Simulation summary

## pristine Mo(110) compared to a-SiO2 with a surface OH density of 4.1 per nm², initial uptake of tricarbonyl(trimethylenemethane)ruthenium after the inhibitor 3-hexyne (100 Pa; a full layer wherever it stays), precursor at 10 Pa
transition-state theory on optB88-vdW//r²SCAN+rVV10 (no better than guessing on published processes) results
remark: r2SCAN+rVV10 missed its lab check on sticking probabilities; first steps on ideal surfaces, not a film's selectivity; one patch of a glass that a learned potential made; the limits are for a further step that takes 1 s or no time; the reference surface relaxed to a lower form; the slab has a lower form; this approach missed its lab check on selectivity; uptake on Mo(110) is rough
lower limit of log10 of the uptake rate on Mo(110) over that on SiO2 (250 °C): -13.7
lower limit of log10 of the uptake rate on Mo(110) over that on SiO2 (350 °C): -11.7
upper limit of log10 of the uptake rate on Mo(110) over that on SiO2 (250 °C): -11.5
upper limit of log10 of the uptake rate on Mo(110) over that on SiO2 (350 °C): -7.8